- monoclinic HfO2 (P2_1/c, monoclinic), Ba–W complex (Ba(Hf)–W(Hf)), charge -2, spin 1, about C1 symmetry, nucleus: Hf with 7 O at 2.04 to 2.24 Å, 3.35 Å from the atom with the most spin: DFT-HSE06 integrated spin magnetization in the atom's Voronoi volume 0.005 electrons, integrated d spin density inside the atomic PAW sphere 0.004 electrons
- wurtzite GaN co-doped with Mg (16.7% of cation sites) and Ti (16.7% of cation sites), (0001)-oriented film at -2% epitaxial strain, biaxial, one Ga32Mg8Ti8N48 special quasirandom structure, uniform switching through the hexagonal layered (h-BN-type) phase: r2SCAN+rVV10 volume per cation site at the transition state 21.95 Å³, c/a at the transition state 1.600, theoretical band-gap energy (at the transition state) 1.51 eV
- AlClF2 adsorbed on Al/Ru-terminated RuAl(110): detailed balance with unit sticking on optB88-vdW//rev-vdW-DF2 (remark: the same calculation in rev-vdW-DF2 missed its lab check on binding energies; some starts fell apart, so it may be short-lived) log10 k_des (s⁻¹) at 200 °C -4.0, log10 k_des (s⁻¹) at 300 °C -0.4, log10 k_des (s⁻¹) at 400 °C 2.1
- reaction Sc(acac)3(g) + SiH3Cl(g) → ScSi(s) + 9/4 CH3C(O)CHCCH2(g) + 15/4 CO(g) + 19/4 H2(g) + HCl(g), acac: acetylacetonate: rev-vdW-DF2 (remark: this method missed its lab check, putting depositions too far uphill) ΔE_el for the reaction 15.43 eV, Δ_rG at 200 °C, p_i = 1 bar for every gas 7.20 eV, Δ_rG at 300 °C, p_i = 1 bar for every gas 5.76 eV, Δ_rG at 400 °C, p_i = 1 bar for every gas 4.31 eV
- β-Si3N4(0001) (NH2: 6.0/nm², NH: 6.0/nm²), reaction N-H* + Al(OiPr)3 → N-Al(OiPr)2* + iPrOH (first ligand exchange), simulation cell of area 1.50 nm²: HSE06-D3(BJ)//r2SCAN+rVV10 with a ωB97M-V cluster correction (remark: not checked against measurements) binding energy of the reactant to the surface (negative if bound) -2.40 eV, E_rxn (non-interacting reactants to non-interacting products) -0.13 eV, relative energy of the adsorbed product state before desorption (separated reactants = 0) -1.66 eV, ΔE_des (gaseous product) 1.53 eV
- hydroxylated h-La2O3(0001) slab carrying 10.0 OH groups per nm², band of the skeletal bend at La bonded to eight O (mixed with the Hf-O stretch of OH bonded to Hf and two La; bend of OH bonded to three La; one mode per cell) at the reacting site after the step O-H* + HfCl4 → O-HfCl3* + HCl, simulation cell of 1.2 nm²: rev-vdW-DF2 (remark: such values missed their lab check in r2SCAN+rVV10; one of several forms of this termination; the product may have lower forms) harmonic frequency 461 1/cm
- amorphous GaF3, reaction Ga(C2H5)* + F* + C2H6(g) → Ga(C2H5)2* + HF(g) at a top Ga atom (originally bonded to 5 F), cell area 1.39 nm²: HSE06-D3(BJ)//r2SCAN+rVV10 (remark: not checked against measurements; a state may be metastable; one site of one small amorphous model) energy change on ligand uptake 1.80 eV
- amorphous As2Se3, one H2O molecule, at one cell's lowest site, centred 1.5 Å from the nearest atom of the undisturbed glass, closest contact H to Se 2.37 Å: r2SCAN on r2SCAN+rVV10 geometries (remark: not checked against measurements; a learned potential made the glass) solution energy (relative to the free gas, negative if bound) -0.32 eV